| crystal | case | method | remark | calculated ε̄_p(maj) − EV of the in-gap Sb p level, majority spin [eV] | calculated majority-spin Sb p gap-level bottom above the VBM [eV] | calculated highest energy of the majority-spin Sb p-like gap state above the top of the valence band [eV] | occupancy of the majority-spin Sb p level in the band gap [%] | Sb-projected weight of the majority-spin Sb p level within the bandgap [%] |
|---|---|---|---|---|---|---|---|---|
| MgZnO2 (Pmc21) with Sb replacing 12.5% of the Mg atoms, i.e. 2.6×10²¹ Sb atoms per cm³ | ordered alloy, periodic array of neutral dopants, at the undoped r2SCAN lattice, site symmetry m, no spin-orbit coupling | HSE06 on r2SCAN geometries | not checked against measurements; the host is distorted throughout the cell; another form is close in energy, and other methods may prefer it | 3.50 | 3.45 | 3.56 | 100 | 54 |